Simulation summary

- HfF4(100) with one added HfF4 unit, ligand transfer F* + SiCl2(CH3)2 → Cl* + SiFCl(CH3)2, which hands Cl to the added Hf atom (originally bonded to 6 F), 1.52 nm² cell: HSE06-D3(BJ)//r2SCAN+rVV10 (remark: not checked against measurements) adsorption energy before reaction (negative if bound) -0.72 eV, reaction energy from the separated reactants to the separated products -0.20 eV, ΔE<sub>rxn</sub> (separated reactants → adsorbed products, before desorption) -1.03 eV, product desorption energy 0.83 eV
- Si(100)-(2×1), with one H on each dimer atom, etch step (*Si)2(*SiH)SiH + HBr(g) → (*Si)(*SiH)SiHBr + *SiH (HBr breaking the Si-Si back bond), 1.18 nm² cell: RPBE//r2SCAN+rVV10 (remark: not checked against measurements) adsorption energy before reaction (negative if bound) 0.14 eV, energy of the product relative to the separated reactants 0.22 eV
- α-cristobalite SiO2(101) with 4.9 single silanols per nm², etch step (*O)3Si(SH) + H2O(g) → (*O)2Si(OH)(SH) + *OH (H2O breaking the Si-O back bond), 1.63 nm² cell: rev-vdW-DF2//r2SCAN+rVV10 (remark: not checked against measurements) reactant adsorption energy (negative if bound) -0.52 eV, energy change on forming the product from the separated reactants 0.93 eV, energy change on forming the product from the separated reactants at the most favourable site identified -0.08 eV
- Si<sub>0.5</sub>Ge<sub>0.5</sub>(100)-(2×1) surface, each dimer atom capped by one F, etch step (*Ge)2GeF2 + HF(g) → (*Ge)GeF3 + *GeH (HF breaking the Ge-Ge back bond; once the site has reacted with 1 F2), simulation cell with a 1.22 nm² cross-section parallel to the surface: HSE06-D3(BJ)//r2SCAN+rVV10 (remark: not checked against measurements; one random arrangement of the alloy) adsorption energy before reaction (negative if bound) -0.43 eV, energy of the product relative to the separated reactants 0.13 eV
- bare C54-TiSi2(001), etch step CF4(g) → CF3 (on 1 Si and 1 Ti) + F (on 1 Ti) (CF4 breaking its C-F bond), simulation cell with a 1.57 nm² cross-section parallel to the surface: r2SCAN+rVV10 (remark: not checked against measurements; the surface is metastable, as it has a lower form) adsorption energy before reaction (negative if bound) -0.31 eV, energy of the product relative to the separated reactants -2.67 eV
- a-HfO<sub>2</sub> surface, F surface density 6.7 nm⁻², ligand transfer F* + Hhfac → hfac* + HF, which hands hfac to a top Hf atom (originally bonded to 5 F and 1 O), simulation cell with a 1.19 nm² cross-section parallel to the surface: ωB97M-V//r2SCAN+rVV10 (remark: not checked against measurements; one patch of a glass that a learned potential made; the surface is metastable, as it has a lower form) adsorption energy before reaction (negative if bound) -1.46 eV, reaction energy from the separated reactants to the separated products -0.54 eV, ΔE<sub>rxn</sub> (separated reactants → adsorbed products, before desorption) -0.47 eV, product desorption energy -0.07 eV, energy change of reaction at infinite separation of reactants and products, using the lowest-energy form of the surface found -0.67 eV
- 4H-SiC(000-1) passivated with hydrogen except at the sites involved, reaction H(g) + SiH3* → SiH2* + H2(g) (abstraction by a radical) at a surface C atom, a neighbouring C is H-terminated, 0.98 nm² supercell: HSE06-D3(BJ)//r2SCAN+rVV10 (remark: not checked against measurements) reactant adsorption energy (negative if bound) -0.05 eV, reaction energy from separated reactants to separated products -0.60 eV, energy of the adsorbed products relative to the separated reactants, prior to desorption -0.68 eV, desorption energy of the gas-phase product 0.08 eV
- beta-Si<sub>3</sub>N<sub>4</sub> (0001) surface, 6.0 NH<sub>2</sub>/nm² + 6.0 NH/nm², reaction N-SiH2Cl* + N2H4 → N-SiH2(NHNH2)* + HCl (co-reactant's ligand exchange; following N-H* + SiH2Cl2 → N-SiH2Cl* + HCl; the grafted Si is bonded to one NH of the surface), cell cross-section 1.50 nm² parallel to the surface: rev-vdW-DF2//r2SCAN+rVV10 (remark: not checked against measurements) adsorption energy before reaction (negative if bound) -0.37 eV
- H-terminated Ge(100)-(2×1) (one H per dimer atom), etch step (*Ge)2(*GeH)GeF + HF(g) → (*Ge)(*GeH)GeF2 + *GeH (HF breaking the Ge-Ge back bond), computational cell spanning 1.28 nm² in the surface plane: RPBE//r2SCAN+rVV10 (remark: not checked against measurements) reactant adsorption energy (negative if bound) -0.20 eV, energy change on forming the product from the separated reactants 0.43 eV
- α-AlF<sub>3</sub> (01-12) surface with one additional AlF<sub>3</sub> unit on it, ligand transfer F* + Al(CH3)3 → CH3* + AlF(CH3)2, which hands CH3 to the added Al atom (originally bonded to 5 F), simulation cell with a 1.92 nm² cross-section parallel to the surface: rev-vdW-DF2//r2SCAN+rVV10 (remark: not checked against measurements) adsorption energy before reaction (negative if bound) -1.62 eV, reaction energy from the separated reactants to the separated products -0.38 eV, ΔE<sub>rxn</sub> (separated reactants → adsorbed products, before desorption) -2.25 eV, product desorption energy 1.87 eV